At the r2SCAN meta-GGA level, ZrMnIr (space group Imma) shows an atomic volume of 16.3 Å^3/atom.